DFT results

| Formula | System | Method | Remark | O 1s binding energy shift in the initial-state approximation, relative to the O mean in the pristine film [eV] | Initial-state oxygen 1s core-electron binding energy minus that of the same atom without the defect [eV] |
|---|---|---|---|---|---|
| amorphous InGaZnO4 | O atom (bonded to 1 Ga and 2 Zn; 2.84 Å from the defect) at an O vacancy holding two H (charge +2; as one H on metal and a hydroxyl; the missing O was bonded to 3 In and 1 Ga; nearest metals In at 2.1 Å, In at 2.2 Å, Ga at 2.3 Å, In at 2.4 Å and Ga at 3.4 Å) | r²SCAN | not checked against measurements; a learned potential made the glass; without the cell's charged background, about 0.2 eV higher per unit of positive charge; with the core hole its sign may differ | -0.30 | -0.02 |
| amorphous indium gallium zinc oxide with an atomic ratio of In:Ga:Zn = 1:2:1 | O atom (bonded to 2 Ga and 1 Zn; 3.28 Å from the defect) at an O vacancy (charge +2; the missing O was bonded to 2 Ga and 1 Zn; nearest metals Zn at 2.2 Å, Ga at 2.3 Å, Ga at 2.3 Å, Ga at 3.0 Å and Ga at 3.2 Å) | r²SCAN | not checked against measurements; a learned potential made the glass; without the cell's charged background, about 0.2 eV higher per unit of positive charge; with the core hole its sign may differ | 0.10 | 0.00 |
| amorphous indium-gallium oxide (3:1 In:Ga) | O atom (bonded to 3 In; 3.06 Å from the defect) at interstitial H (charge -1; as H on metal; nearest metals In at 1.8 Å, In at 1.9 Å, Ga at 2.8 Å, Ga at 3.0 Å and Ga at 3.7 Å) | r²SCAN | not checked against measurements; a learned potential made the glass; usually not the lowest form at this charge; without the cell's charged background, about 0.2 eV higher per unit of positive charge; with the core hole its sign may differ | -0.47 | -0.20 |
| amorphous indium-zinc oxide (1:1 In:Zn) | O atom (bonded to 2 In and 2 Zn; 2.62 Å from the defect) at an O vacancy (charge +2; the missing O was bonded to 2 In and 2 Zn; nearest metals Zn at 2.3 Å, In at 2.5 Å, In at 2.7 Å, Zn at 3.1 Å and Zn at 3.2 Å) | r²SCAN | not checked against measurements; a learned potential made the glass; without the cell's charged background, about 0.2 eV higher per unit of positive charge; with the core hole its sign may differ | 0.20 | 0.31 |
| amorphous indium gallium zinc oxide with an atomic ratio of In:Ga:Zn = 2:1:1 | O atom (bonded to 2 In and 1 Ga; 2.40 Å from the defect) at interstitial H (charge +1; as a hydroxyl; nearest metals Ga at 2.5 Å, In at 2.7 Å, In at 3.0 Å, In at 3.3 Å and Zn at 3.5 Å) | r²SCAN | not checked against measurements; a learned potential made the glass; without the cell's charged background, about 0.2 eV higher per unit of positive charge; with the core hole its sign may differ | -0.10 | 0.19 |
| amorphous indium-gallium oxide (1:5 In:Ga) | O atom (bonded to 3 In and 1 Ga; 3.97 Å from the defect) at an O vacancy holding one H (charge -1; as H on metal; the missing O was bonded to 1 In and 2 Ga; nearest metals Ga at 1.9 Å, In at 2.0 Å, Ga at 2.4 Å, Ga at 3.4 Å and Ga at 3.6 Å) | r²SCAN | not checked against measurements; a learned potential made the glass; metals trap two of the electrons, and in HSE06 such forms are almost never as stable as charge +1; without the cell's charged background, about 0.2 eV higher per unit of positive charge; with the core hole its sign may differ | -0.06 | 0.04 |
| amorphous In-Zn oxide (In:Zn = 5:1) | O atom (of a hydroxyl; neighbours In at 2.20 Å (which has 6 O), In at 2.23 Å (6 O), In at 2.29 Å (6 O); H at 0.995 Å; 1.0 Å from the defect) at interstitial H (charge +1; as a hydroxyl; nearest metals In at 2.6 Å, In at 2.7 Å, In at 2.7 Å, In at 2.8 Å and In at 3.0 Å) | r²SCAN | not checked against measurements; a learned potential made the glass; without the cell's charged background, about 0.2 eV higher per unit of positive charge; with the core hole its sign may differ | 1.25 | 1.75 |
| amorphous gallium-zinc oxide (1:5 Ga:Zn) | O atom (bonded to 1 Ga and 2 Zn; to 4 Zn without the defect; 2.62 Å from the defect) at an O vacancy holding one H (charge +1; as H on metal; the missing O was bonded to 2 Ga and 1 Zn; nearest metals Ga at 1.7 Å, Zn at 1.8 Å, Ga at 3.0 Å, Zn at 3.5 Å and Zn at 3.5 Å) | r²SCAN | not checked against measurements; a learned potential made the glass; includes a lasting rearrangement of the glass; without the cell's charged background, about 0.2 eV higher per unit of positive charge; with the core hole its sign may differ | -0.31 | -0.08 |
| amorphous indium gallium zinc oxide with an atomic ratio of In:Ga:Zn = 5:1:6 | O atom (bonded to 3 In and 1 Zn; 2.58 Å from the defect) at an O vacancy holding two H (charge +2; as one H on metal and a hydroxyl; the missing O was bonded to 1 In, 1 Ga and 1 Zn; nearest metals Zn at 1.7 Å, Ga at 2.0 Å, In at 2.8 Å, Zn at 3.3 Å and Zn at 3.3 Å) | r²SCAN | not checked against measurements; a learned potential made the glass; without the cell's charged background, about 0.2 eV higher per unit of positive charge; with the core hole its sign may differ | 0.88 | 0.21 |
| amorphous In-Ga oxide (In:Ga = 1:1) | O atom (bonded to 1 In and 2 Ga; 3.74 Å from the defect) at interstitial H (charge +1; as a hydroxyl; nearest metals Ga at 2.4 Å, In at 2.6 Å, In at 2.6 Å, In at 2.9 Å and In at 3.2 Å) | r²SCAN | not checked against measurements; a learned potential made the glass; without the cell's charged background, about 0.2 eV higher per unit of positive charge; with the core hole its sign may differ | -0.22 | 0.15 |
| amorphous In-Ga-Zn oxide (In:Ga:Zn = 1:1:2) | O atom (bonded to 1 Ga and 3 Zn; 3.95 Å from the defect) at interstitial H (charge -1; as a hydroxyl; nearest metals Ga at 2.3 Å, Zn at 2.4 Å, Zn at 2.5 Å, Zn at 2.5 Å and In at 3.1 Å) | r²SCAN | not checked against measurements; a learned potential made the glass; it may ionize in a larger cell; metals trap two of the electrons, and in HSE06 such forms are almost never as stable as charge +1; without the cell's charged background, about 0.2 eV higher per unit of positive charge; with the core hole its sign may differ | -0.04 | 0.14 |
| amorphous indium gallium zinc oxide with an atomic ratio of In:Ga:Zn = 2:3:1 | O atom (bonded to 2 In and 1 Ga; 2.00 Å from the defect) at an O vacancy holding two H (charge +2; as one H on metal and a hydroxyl; the missing O was bonded to 2 In, 1 Ga and 1 Zn; nearest metals Ga at 1.8 Å, In at 2.2 Å, Zn at 2.5 Å, In at 2.5 Å and In at 3.6 Å) | r²SCAN | not checked against measurements; a learned potential made the glass; without the cell's charged background, about 0.2 eV higher per unit of positive charge; with the core hole its sign may differ | 0.32 | 0.22 |
| amorphous In-Ga oxide (In:Ga = 1:2) | O atom (bonded to 3 Ga; 3.30 Å from the defect) at interstitial H (charge +1; as a hydroxyl; nearest metals Ga at 2.5 Å, Ga at 2.5 Å, Ga at 2.7 Å, Ga at 3.3 Å and Ga at 3.5 Å) | r²SCAN | not checked against measurements; a learned potential made the glass; without the cell's charged background, about 0.2 eV higher per unit of positive charge; with the core hole its sign may differ | -0.14 | 0.03 |
| amorphous indium gallium zinc oxide with an atomic ratio of In:Ga:Zn = 4:2:3 | O atom (bonded to 2 In and 2 Zn; 3.59 Å from the defect) at an O vacancy holding one H (charge -1; as H on metal; the missing O was bonded to 2 In and 2 Ga; nearest metals In at 1.5 Å, Zn at 1.7 Å, In at 2.3 Å, Ga at 2.8 Å and Ga at 3.7 Å) | r²SCAN | not checked against measurements; a learned potential made the glass; metals trap two of the electrons, and in HSE06 such forms are almost never as stable as charge +1; without the cell's charged background, about 0.2 eV higher per unit of positive charge; with the core hole its sign may differ | -0.04 | -0.09 |
| amorphous indium gallium zinc oxide with an atomic ratio of In:Ga:Zn = 3:1:1 | O atom (bonded to 3 In and 1 Zn; 3.42 Å from the defect) at an O vacancy holding two H (charge 0; as two H on metals; the missing O was bonded to 2 In and 2 Zn; nearest metals Zn at 1.9 Å, In at 2.2 Å, Zn at 2.5 Å, In at 2.5 Å and Zn at 3.0 Å) | r²SCAN | not checked against measurements; a learned potential made the glass; with the core hole its sign may differ | 0.20 | 0.29 |
| amorphous indium gallium zinc oxide with an atomic ratio of In:Ga:Zn = 4:1:1 | O atom (bonded to 3 In and 1 Ga; 2.79 Å from the defect) at an O vacancy holding one H (charge +1; as H on metal; the missing O was bonded to 4 In; nearest metals In at 2.0 Å, In at 2.3 Å, In at 2.6 Å, In at 2.6 Å and In at 3.5 Å) | r²SCAN | not checked against measurements; a learned potential made the glass; without the cell's charged background, about 0.2 eV higher per unit of positive charge; with the core hole its sign may differ | 0.69 | 0.36 |
| amorphous In-Ga-Zn oxide (In:Ga:Zn = 1:3:6) | O atom (bonded to 1 Ga and 2 Zn; to 1 Ga and 3 Zn without the defect; 2.60 Å from the defect) at interstitial H (charge +1; as a hydroxyl; nearest metals Zn at 2.4 Å, Zn at 2.5 Å, Zn at 2.6 Å, Zn at 2.8 Å and Zn at 2.9 Å) | r²SCAN | not checked against measurements; a learned potential made the glass; includes a lasting rearrangement of the glass; without the cell's charged background, about 0.2 eV higher per unit of positive charge; with the core hole its sign may differ | 0.06 | -0.09 |
| amorphous In-Ga-Zn oxide (In:Ga:Zn = 10:1:1) | O atom (bonded to 4 In; 2.68 Å from the defect) at an O vacancy holding two H (charge +2; as one H on metal and a hydroxyl; the missing O was bonded to 4 In; nearest metals In at 2.1 Å, In at 2.2 Å, In at 2.3 Å, In at 2.3 Å and In at 3.4 Å) | r²SCAN | not checked against measurements; a learned potential made the glass; without the cell's charged background, about 0.2 eV higher per unit of positive charge; with the core hole its sign may differ | 0.28 | 0.43 |
| amorphous indium gallium zinc oxide with an atomic ratio of In:Ga:Zn = 1:1:4 | O atom (bonded to 2 In and 2 Zn; 3.34 Å from the defect) at an O vacancy (charge 0; the missing O was bonded to 2 In and 2 Zn; nearest metals In at 1.8 Å, In at 2.2 Å, Zn at 2.4 Å, Zn at 3.0 Å and Zn at 3.4 Å) | r²SCAN | not checked against measurements; a learned potential made the glass; it may ionize in a larger cell; with the core hole its sign may differ | -0.05 | -0.19 |
| amorphous indium-gallium oxide (2:1 In:Ga) | O atom (bonded to 3 In and 1 Ga; 2.63 Å from the defect) at interstitial H (charge +1; as a hydroxyl; nearest metals In at 2.4 Å, In at 2.6 Å, In at 2.7 Å, In at 2.7 Å and Ga at 2.9 Å) | r²SCAN | not checked against measurements; a learned potential made the glass; without the cell's charged background, about 0.2 eV higher per unit of positive charge; with the core hole its sign may differ | 0.07 | 0.07 |
| amorphous In-Ga-Zn oxide (In:Ga:Zn = 1:3:2) | O atom (bonded to 1 In, 2 Ga and 1 Zn; 3.43 Å from the defect) at interstitial H (charge +1; as a hydroxyl; nearest metals Ga at 2.4 Å, Ga at 2.5 Å, Ga at 2.5 Å, Ga at 2.7 Å and In at 3.2 Å) | r²SCAN | not checked against measurements; a learned potential made the glass; without the cell's charged background, about 0.2 eV higher per unit of positive charge; with the core hole its sign may differ | 0.28 | 0.10 |
| amorphous indium gallium zinc oxide with an atomic ratio of In:Ga:Zn = 2:1:2 | O atom (bonded to 1 In, 1 Ga and 1 Zn; 3.28 Å from the defect) at an O vacancy holding one H (charge +1; as H on metal; the missing O was bonded to 3 In and 1 Ga; nearest metals Ga at 1.8 Å, In at 2.4 Å, In at 2.5 Å, In at 2.5 Å and Ga at 3.6 Å) | r²SCAN | not checked against measurements; a learned potential made the glass; without the cell's charged background, about 0.2 eV higher per unit of positive charge; with the core hole its sign may differ | -0.34 | 0.19 |
| amorphous indium gallium zinc oxide with an atomic ratio of In:Ga:Zn = 3:1:2 | O atom (bonded to 2 In and 1 Ga; 2.46 Å from the defect) at an O vacancy holding two H (charge 0; as two H on metals; the missing O was bonded to 4 In; nearest metals In at 1.9 Å, In at 2.2 Å, In at 2.4 Å, In at 2.4 Å and Ga at 3.4 Å) | r²SCAN | not checked against measurements; a learned potential made the glass; with the core hole its sign may differ | 0.42 | -0.04 |
| amorphous indium-zinc oxide (1:3 In:Zn) | O atom (bonded to 2 In and 2 Zn; 3.33 Å from the defect) at an O vacancy holding one H (charge -1; as H on metal; the missing O was bonded to 4 Zn; nearest metals Zn at 1.3 Å, Zn at 1.7 Å, Zn at 1.7 Å, Zn at 2.8 Å and In at 3.3 Å) | r²SCAN | not checked against measurements; a learned potential made the glass; it may ionize in a larger cell; metals trap two of the electrons, and in HSE06 such forms are almost never as stable as charge +1; includes a lasting rearrangement of the glass; without the cell's charged background, about 0.2 eV higher per unit of positive charge; with the core hole its sign may differ | -0.03 | -0.03 |